initially bare monoclinic HfO2 (-111) surface after exchanging 6.9 O nm⁻² for 2 F apiece, 1.31 nm² cell; r2SCAN+rVV10 (remark: from a provisional projection); ⟨ICOHP⟩ of intact Hf–O back bonds, before modification, surface Hf sites taking up 2 added F: -4.50 eV; average Hf-O back-bond ICOHP after surface modification (unbroken bonds, surface Hf with 2 added F): -4.54 eV
initially bare amorphous InGaZnO4 surface at an adsorbed HF coverage of 0.9 nm⁻², 1.16 nm² cell; r2SCAN+rVV10 (remark: from a provisional projection; one patch of a glass that a learned potential made); ⟨ICOHP⟩ of intact Zn–O back bonds, before modification, surface Zn sites taking up 1 added F: -2.29 eV; average Zn-O back-bond ICOHP after surface modification (unbroken bonds, surface Zn with 1 added F): -2.00 eV
clean (101) surface of anatase TiO2 with 7.8 O nm⁻² exchanged for Cl at a ratio of 2 Cl per O, 1.16 nm² cell; r2SCAN+rVV10 (remark: a rebuilt layer, which a real surface needn't reach; from a provisional projection); mean Ti–O back-bond ICOHP on the unmodified surface (bonds that stay intact, surface Ti later lifted and bonded to 2 added Cl): -4.08 eV; mean ICOHP per surviving Ti–O back bond on the modified surface (lifted surface Ti bonded to 2 of the added Cl atoms): -4.33 eV
hydroxylated β-Ga2O3(010) (initially 5.8 terminal and 5.8 bridging OH/nm²) with 0.7 OH/nm² replaced by Cl, 1.37 nm² cell; r2SCAN+rVV10 (remark: from a provisional projection); ⟨ICOHP⟩ of intact Ga–O back bonds, before modification, surface Ga sites taking up 1 added Cl: -4.88 eV; average Ga-O back-bond ICOHP after surface modification (unbroken bonds, surface Ga with 1 added Cl): -4.79 eV
initially bare α-quartz SiO2(0001), closed by siloxane bridges, after adsorbing 2.8 HBr per nm², 1.44 nm² cell; r2SCAN+rVV10 (remark: a rebuilt layer, which a real surface needn't reach; from a provisional projection); mean Si–O back-bond ICOHP on the unmodified surface (bonds that stay intact, surface Si later lifted and bonded to 1 added Br): -9.12 eV; mean ICOHP per surviving Si–O back bond on the modified surface (lifted surface Si bonded to 1 of the added Br atoms): -8.75 eV